First-principles data

r²SCAN run on CuTaF6 in P42/mcm, on the lattice of NaTaF6 finished: stiffness matrix element C11 = 53.62 GPa, stiffness matrix element C12 = 14.93 GPa, stiffness matrix element C13 = 15.15 GPa, stiffness matrix element C33 = 45.51 GPa, stiffness matrix element C44 = -7.06 GPa
GGA-PBEsol run on Sr3Sb2O8 in R-3m (remark: doubtful: the cell is unstable against strain in DFT) finished: stiffness matrix element C11 = 109.9 GPa, stiffness matrix element C12 = 45.44 GPa, stiffness matrix element C13 = 67.45 GPa, stiffness matrix element C33 = 217.5 GPa, stiffness matrix element C44 = -31.75 GPa
HSE run on Hg3PdGa2Al3 in P-62m finished: stiffness matrix element C11 = 82.93 GPa, stiffness matrix element C12 = 72.50 GPa, stiffness matrix element C13 = 62.31 GPa, stiffness matrix element C33 = 71.18 GPa, stiffness matrix element C44 = -5.08 GPa
SevenNet-l3i5 (machine-learned potential) run on RuCu3Al in I4mm (remark: doubtful: the cell is unstable against strain in DFT) finished: stiffness matrix element C11 = 120.7 GPa, stiffness matrix element C12 = 147.3 GPa, stiffness matrix element C13 = 142.9 GPa, stiffness matrix element C33 = 191.2 GPa, stiffness matrix element C44 = 69.54 GPa
DFT-LDA run on LaP2 in Fm-3m (remark: doubtful: the cell is unstable against strain in DFT) finished: stiffness matrix element C11 = -16.69 GPa, stiffness matrix element C12 = 103.7 GPa, stiffness matrix element C44 = 25.75 GPa
SevenNet-l3i5 (machine-learned potential) run on Cd5BeS3Se3 in P3m1 finished: stiffness matrix element C11 = 6.69 GPa, stiffness matrix element C12 = 96.19 GPa, stiffness matrix element C13 = 37.15 GPa, stiffness matrix element C33 = 96.92 GPa, stiffness matrix element C44 = 11.33 GPa
MACE-MPA-0 (machine-learned potential) run on Ni2Co3Ge in P-3m1 finished: stiffness matrix element C11 = 342.1 GPa, stiffness matrix element C12 = 175.4 GPa, stiffness matrix element C13 = 119.0 GPa, stiffness matrix element C33 = 353.3 GPa, stiffness matrix element C44 = 43.01 GPa
GGA-PBEsol run on LaSn in Pm-3m (remark: doubtful: the cell is unstable against strain in DFT) finished: stiffness matrix element C11 = -5.46 GPa, stiffness matrix element C12 = 86.59 GPa, stiffness matrix element C44 = -8.63 GPa
SevenNet-l3i5 (machine-learned potential) run on IrSi in Pm-3m, on the lattice of CoSi finished: stiffness matrix element C11 = 842.3 GPa, stiffness matrix element C12 = 949.2 GPa, stiffness matrix element C44 = 123.9 GPa
GGA-PBEsol run on In2CaGe in Fm-3m (remark: doubtful: the cell is unstable against strain in DFT) finished: stiffness matrix element C11 = 31.13 GPa, stiffness matrix element C12 = 50.87 GPa, stiffness matrix element C44 = 11.58 GPa
DFT-LDA run on SnMoS2Te2 in P-6m2 finished: stiffness matrix element C11 = 133.5 GPa, stiffness matrix element C12 = 43.53 GPa, stiffness matrix element C13 = 24.82 GPa, stiffness matrix element C33 = 66.65 GPa, stiffness matrix element C44 = -2.46 GPa
GGA-PBEsol run on ScMnPb in P4/nmm finished: stiffness matrix element C11 = 127.6 GPa, stiffness matrix element C12 = 83.48 GPa, stiffness matrix element C13 = 53.36 GPa, stiffness matrix element C33 = 131.3 GPa, stiffness matrix element C44 = 22.94 GPa, Poisson's ratio ν_H in the Hill approximation = 0.316
PET-MAD-S 1.6 (machine-learned potential) run on Ti2C in P-3m1 finished: stiffness matrix element C11 = 315.3 GPa, stiffness matrix element C12 = 88.86 GPa, stiffness matrix element C13 = 50.32 GPa, stiffness matrix element C33 = 284.2 GPa, stiffness matrix element C44 = -23.83 GPa
r2SCAN+D3(BJ) run on ZrMo2Se8 in P-3m1 (remark: doubtful: the cell is unstable against strain in DFT) finished: stiffness matrix element C11 = 5.36 GPa, stiffness matrix element C12 = 107.5 GPa, stiffness matrix element C13 = 17.06 GPa, stiffness matrix element C33 = 22.27 GPa, stiffness matrix element C44 = -36.51 GPa
rev-vdW-DF2 run on ZrOI2 in R3m, on the lattice of ThOI2 finished: stiffness matrix element C11 = -138.7 GPa, stiffness matrix element C12 = 210.8 GPa, stiffness matrix element C13 = -3.79 GPa, stiffness matrix element C33 = 5.93 GPa, stiffness matrix element C44 = 7.06 GPa
MACE-MPA-0 (machine-learned potential) run on K2Cu in P6/mmm finished: stiffness matrix element C11 = 5.79 GPa, stiffness matrix element C12 = 11.37 GPa, stiffness matrix element C13 = -0.89 GPa, stiffness matrix element C33 = 15.01 GPa, stiffness matrix element C44 = 1.16 GPa